NH2* on Si-terminated Mo3Si(110)
functional: rev-vdW-DF2
shortest N-Si distance (adsorbate N, surface Si): 1.82 Å
shortest N-Mo distance (adsorbate N, surface Mo): 2.31 Å
d_N–H of the adsorbed species: 1.02 Å

SiIN(CH3)2* on Si-terminated TaSi2(10-12)
functional: rev-vdW-DF2
shortest N-Si distance (adsorbate N, surface Si): 1.95 Å
nearest-neighbor distance from adsorbate Si to surface Si: 2.49 Å
shortest Si-Ta distance (adsorbate Si, surface Ta): 2.61 Å
d_C–N of the adsorbed species: 1.48 Å
d_N–Si of the adsorbed species: 1.93 Å
d_Si–I of the adsorbed species: 2.55 Å

(CH3)3CN/MoSi2(10-11) (hexagonal phase, Si termination)
functional: rev-vdW-DF2
shortest N-Si distance (adsorbate N, surface Si): 1.85 Å
shortest N-Mo distance (adsorbate N, surface Mo): 2.27 Å
length of the longest C-C bond within the adsorbed species: 1.54 Å
d_C–N of the adsorbed species: 1.52 Å

CH3CH(CH3)NC(CH2)NCH(CH3)CH3* on Si-terminated CoSi2(111)
functional: rev-vdW-DF2
shortest N-Si distance (adsorbate N, surface Si): 1.80 Å
shortest N-Co distance (adsorbate N, surface Co): 2.13 Å
length of the longest C-C bond within the adsorbed species: 1.53 Å
longest C-N bond length in the adsorbate: 1.52 Å

HN(CH3)2 adsorbed on Si-terminated C54-TiSi2(111)
functional: rev-vdW-DF2
shortest N-Si distance (adsorbate N, surface Si): 2.07 Å
d_C–N of the adsorbed species: 1.48 Å

SiH3N(CH3)2 adsorbed on the Si-terminated (112) surface of tetragonal WSi2
functional: rev-vdW-DF2
shortest N-Si distance (adsorbate N, surface Si): 2.01 Å
longest C-N bond length in the adsorbate: 1.50 Å
d_N–Si of the adsorbed species: 1.84 Å
longest Si-H bond length in the adsorbate: 1.50 Å

HNMe2 adsorbed on bare NiSi(010), in the setting Pnma, whose b is the shortest axis, intact molecule, surface coverage 0.89 nm^-2
functional: r²SCAN+rVV10
remark: the thin slab distorts; the surface is metastable, as it has a lower form
shortest adsorbate–surface N–Si distance: 1.96 Å
largest adsorption-induced change in C-N bond length: 0.033 Å
largest adsorption-induced change in N-H bond length: 0.015 Å
largest adsorption-induced change in C-H bond length: -0.012 Å

SiCl3N(CH3)2 adsorbed on Si-terminated IrSi(011) (axes b < a < c)
functional: rev-vdW-DF2
shortest N-Si distance (adsorbate N, surface Si): 2.15 Å
d_C–N of the adsorbed species: 1.50 Å
d_N–Si of the adsorbed species: 1.80 Å
longest Si-Cl bond length in the adsorbate: 2.05 Å

SiH3N(C(CH3)(NCH3))(CH3) adsorbed on Si-terminated MnP-type RhSi(011) (axes b < a < c)
functional: rev-vdW-DF2
remark: some starts fell apart, so it may be short-lived
shortest N-Si distance (adsorbate N, surface Si): 1.92 Å
shortest H-Rh distance (adsorbate H, surface Rh): 1.96 Å
longest C-N bond length in the adsorbate: 1.47 Å
d(C–C) in the adsorbate: 1.50 Å
d_N–Si of the adsorbed species: 1.80 Å
longest Si-H bond length in the adsorbate: 1.52 Å

CH2N* on Si-terminated NiSi2(111)
functional: rev-vdW-DF2
shortest N-Si distance (adsorbate N, surface Si): 1.75 Å
longest C-H bond length in the adsorbate: 1.11 Å
d_C–N of the adsorbed species: 1.27 Å

SiHN(CH3)2* on Si-terminated NbSi2(10-12)
functional: rev-vdW-DF2
shortest N-Si distance (adsorbate N, surface Si): 1.94 Å
nearest-neighbor distance from adsorbate Si to surface Si: 2.53 Å
shortest Si-Nb distance (adsorbate Si, surface Nb): 2.62 Å
d_C–N of the adsorbed species: 1.48 Å
d_N–Si of the adsorbed species: 1.95 Å
d_Si–H of the adsorbed species: 1.51 Å

imidazole adsorbed on amorphous SiO2 with 4.1 F per nm², intact molecule, surface coverage 0.69 nm^-2
functional: r²SCAN+rVV10
remark: distant slab atoms move, so it may depend on the cell's size; one small patch, and a learned potential made the glass; the surface is metastable, as it has a lower form
shortest adsorbate–surface N–Si distance: 1.89 Å
shortest H···F hydrogen-bond distance (adsorbate N-H donor): 2.02 Å
largest adsorption-induced change in C-N bond length: -0.029 Å
largest-magnitude change in C-C bond length on adsorption (signed): -0.013 Å